First-principles data

gas-phase dissociative electron attachment e⁻ + SiMe2(NMe2)2 → SiMe2(NMe2)⁻ + NMe2 | CCSD(T)//ωB97X-D3(BJ) (remark: not checked against measurements) | thermochemical threshold energy at 0 K 3.27 eV
clean GaP(110), reaction SiH4(g) → SiH3* + H* (dissociative adsorption; SiH3 goes to the P atom and H to the Ga atom) at two bonded surface atoms (bare Ga and bare P), 1.25 nm² cell | transition-state theory on RPBE//r2SCAN+rVV10 (remark: r2SCAN+rVV10 missed its lab check on barriers) | log10 of the rate of crossing the barrier in s⁻¹ (from the gas at 1 Torr, per free site, 400 °C) -8.4 | log10 of the rate of crossing the barrier in s⁻¹ (from the gas at 1 Torr, per free site, 550 °C) -6.4 | log10 of the rate of crossing the barrier in s⁻¹ (from the gas at 1 Torr, per free site, 700 °C) -5.0
HCl + O → OH + Cl (all species adsorbed on Si-terminated PtSi(011), unit cell with b < a < c) | optB88-vdW//rev-vdW-DF2 (remark: not checked against measurements; the surface itself rearranges) | reaction energy (each species adsorbed separately) -2.26 eV
gaseous IrO2(OH), name: hydroxodioxoiridium | binary-encounter-Bethe (BEB) theory on Hartree-Fock orbitals with an ωB97M-V threshold (remark: not checked against measurements; its ionization threshold is unsure; Hartree-Fock's electronic state may differ from DFT's) | total electron-impact ionization cross section at 12 eV 0.0852 Å² | total electron-impact ionization cross section at 15 eV 0.439 Å² | total electron-impact ionization cross section at 20 eV 1.80 Å² | total electron-impact ionization cross section at 30 eV 4.49 Å² | total electron-impact ionization cross section at 50 eV 7.12 Å² | total electron-impact ionization cross section at 70 eV 8.07 Å²
orthorhombic Pca2₁ HfO₂, (101) film at -3% biaxial strain | r2SCAN meta-GGA (remark: not checked against measurements) | calculated band gap 4.98 eV
silicon, pair made of H at an interstitial site and a Pt substitutional, charge 0, spin 1/2, about Cs symmetry, nucleus: Si with 3 Si at 2.33 to 2.38 Å, 1 H at 2.35 Å and 1 Pt at 2.37 Å, 2.37 Å from the atom with the most spin, mean of 2 alike | HSE06 hybrid DFT (remark: the isotropic part lacks core polarization) | isotropic ²⁹Si hyperfine coupling a -58.3 MHz | axial ²⁹Si hyperfine coupling b (A∥ = a + 2b) -20.1 MHz
clean Ge(001) 2×1, reaction B (second layer) + Ge (top layer) → B (top layer) + Ge (second layer) (direct exchange between the top two layers; the two bonded atoms swap places directly, with no adatom or vacancy to help), 2.56 nm² cell | transition-state theory on rev-vdW-DF2//r2SCAN+rVV10 (remark: not checked against measurements; a bare dimer is flat rather than buckled in some state) | log10 of the rate constant of crossing the barrier in s⁻¹ (300 °C) -2.5 | log10 of the rate constant of crossing the barrier in s⁻¹ (400 °C) -0.1 | log10 of the rate constant of crossing the barrier in s⁻¹ (500 °C) 1.7
amorphous In2O3, O atom (bonded to 4 In; 3.65 Å from the defect) at an O vacancy (charge +2; the missing O was bonded to 3 In; nearest metals In at 2.1 Å, In at 2.1 Å, In at 2.3 Å, In at 3.5 Å and In at 3.6 Å) | r2SCAN meta-GGA (remark: not checked against measurements; a learned potential made the glass; includes a lasting rearrangement of the glass; without the cell's charged background, about 0.2 eV higher per unit of positive charge; with the core hole its sign may differ) | initial-state O 1s binding-energy shift (relative to its element's mean in the defect-free film) 0.13 eV | initial-state O 1s binding-energy shift (relative to the same atom without the defect) -0.43 eV
a-InGaZnO₄ (cooling rate 270 K/ps), O atom (bonded to 2 In and 2 Zn; 3.55 Å from the defect) at interstitial H (charge -1; as a hydroxyl; nearest metals Zn at 2.6 Å, In at 2.6 Å, In at 2.7 Å, Ga at 3.0 Å and In at 3.4 Å) | LAK on r2SCAN geometries (remark: such values missed their lab check; a learned potential made the glass; metals trap two of the electrons, and in HSE06 such forms are almost never as stable as charge +1) | quadrupole coupling C_Q of ¹⁷O 2.77 MHz
α-quartz silica (space group No. 154), pair made of C at the Si position and C at the O position, charge -1, spin 1/2, about C1 symmetry, nucleus: O with 1 C at 1.41 Å and 1 Si at 1.62 Å, 2.45 Å from the atom with the most spin | HSE06 hybrid DFT (remark: this charge is never the stable one) | principal ¹⁷O hyperfine value (smallest in size) -19.6 MHz | principal ¹⁷O hyperfine value (middle in size) -19.8 MHz | principal ¹⁷O hyperfine value (largest in size) -31.6 MHz | core-polarization part of the isotropic ¹⁷O hyperfine coupling 2.56 MHz
Al2Ti (space group Cmmm), Al vacancy, site of multiplicity 4 and symmetry m2m, with the a axis shorter than b | r2SCAN + dilute-defect thermodynamics (remark: this method missed its lab check on diffusion in compounds; uses lower magnetic states in which it wasn't relaxed) | effective (Arrhenius) formation energy at 300 °C (stoichiometric crystal) 2.40 eV | effective (Arrhenius) formation energy at 300 °C (0.2 at.% excess Al) 2.78 eV | effective (Arrhenius) formation energy at 300 °C (0.2 at.% excess Ti) 2.01 eV
polar orthorhombic ZrO₂ doped with 6.25% Si (cation-site basis), dopant-ordered by filling adjacent cation planes perpendicular to the Pca2_1 c axis in turn, stress-free, Zr30Si2O64 cell | r2SCAN meta-GGA | mean static permittivity (at fixed strain) 27.5 | static permittivity along the long axis a (at fixed strain) 20.9 | static permittivity along b (at fixed strain) 29.5 | static permittivity along the polar axis c (at fixed strain) 32.0
amorphous 1:3:6 indium-gallium-zinc oxide, In atom (bonded to 5 O; 3.98 Å from the defect) at an O vacancy (charge 0; the missing O was bonded to 4 Zn; nearest metals Zn at 1.6 Å, Zn at 1.7 Å, Zn at 1.8 Å, Zn at 1.9 Å and Zn at 2.7 Å) | LAK on r2SCAN geometries (remark: such values missed their lab check, which had only other elements; a learned potential made the glass; the sign means little, as η is near 1) | quadrupole coupling C_Q of ¹¹⁵In -253 MHz
hydroxylated α-Al₂O₃(0001) termination with 15.3 μ-OH/nm², C atom (in CH3O3S; bonded to 3 H and S) of the adsorbed product of the step OH* + MeSO3H → O3SMe* + H2O, coverage 0.73 per nm² | HSE06 ΔSCF on r2SCAN+rVV10 geometries (remark: its lab check passed, but had no case like this; the product may have lower forms) | core-level C 1s binding energy (from the vacuum level of the adsorbate-free surface, calibrated to one measured line) 289.85 eV
gas-phase reaction Si(OEt)4 → Si(OH)(OEt)3 + C2H4 | transition-state theory on ωB97M-V//PBE0-D3(BJ) (remark: not checked against measurements) | log10 of the high-pressure rate constant in s⁻¹ (200 °C) -14.9 | log10 of the high-pressure rate constant in s⁻¹ (300 °C) -9.8 | log10 of the high-pressure rate constant in s⁻¹ (400 °C) -6.2
gas-phase reaction GeH3(OSiMe3) → GeH3 + OSiMe3 | PBE0-D3(BJ) | Ge-O distance to the leaving ligand in the reactant 1.764 Å | total Wiberg-Mayer bond order to the leaving ligand 0.79 | relaxed force constant of the bond that breaks 390 N/m | Bader charge on the leaving ligand in the reactant -0.65 e | electronic dissociation energy to unrelaxed fragments 429 kJ/mol
tetragonal (P42/nmc) Hf0.5Zr0.5O2 with Ce on 6.25% of the cation sites, stress-free, one quasi-random Hf15Zr15Ce2O64 cell | r2SCAN+rVV10 | effective coordination number of O 3.3 | mean bond length of O 2.158 Å
3-atom Cu nanocluster on the clean (101̄0) face of wurtzite-type ZnO, unreacted with the surface | DFT (PBEsol) (remark: the same calculation in r2SCAN+rVV10 missed its lab check) | energy of the heaped or upright form less the flat-lying form 0.45 eV
anti-NiAs-type rhodium monoboride | r2SCAN with spin–orbit coupling (remark: not checked against measurements) | Fermi surface area summed over both spins 16.6 Å⁻² | mean Fermi velocity 8.65 ×10⁵ m/s | density of states at the Fermi level 0.126 states/(eV atom)
bare Cu(111), Ga atom (in ClGa; bonded to Cl, and to 3 Cu of the surface) of reacted GaCl3 (split into ClGa (on Cu) and 2 × Cl (on Cu)), coverage 1.14 per nm² | RPBE ΔSCF on r2SCAN+rVV10 geometries (remark: its lab check passed, but had no case like this; its calibration, in a metal, may not carry over; other products may be lower) | core-level Ga 2p3/2 binding energy (from the Fermi level, calibrated to one measured line) 1116.88 eV
GeSi3 (space group P-4m2), Se on Ge's site, an ordered alloy | HSE06 hybrid DFT (remark: a further charge may be stable; this method missed its lab check) | highest stable charge 2 e | lowest stable charge 0.00 e
amorphous In-Ga-Zn oxide (In:Ga:Zn = 3:1:1), In atom (bonded to 6 O; 3.73 Å from the defect) at an O vacancy (charge 0; the missing O was bonded to 2 In and 2 Zn; nearest metals In at 1.8 Å, Zn at 2.0 Å, Zn at 2.1 Å, In at 2.4 Å and Zn at 3.2 Å) | HSE06 on r2SCAN geometries (remark: such values missed their lab check, which had only other elements; a learned potential made the glass) | quadrupole coupling C_Q of ¹¹⁵In -281 MHz
Ga_Ni defect at a site 4.0 Å under the (111) surface of ferromagnetically ordered Ni | BEEF-vdW on rescaled rev-vdW-DF2 geometries (remark: the same calculation in rev-vdW-DF2 missed its lab check on pure metals) | substitution energy (Ga taken from gaseous GaH3 minus 3/2 H2, Ni returned to ferromagnetic solid Ni) -2.29 eV
β-silicon nitride, Pt at the Si position, net spin 1 μB at charge -3 and 0 μB at charge -4 | r2SCAN meta-GGA (remark: an unsure charge correction; such barriers missed their lab check, and real ones can be far lower) | classical capture barrier from the configuration-coordinate curves (electron capture at charge -3) 0.02 eV | Marcus capture barrier (electron capture at charge -3) 0.02 eV | Marcus capture barrier (hole capture at charge -4) 1.59 eV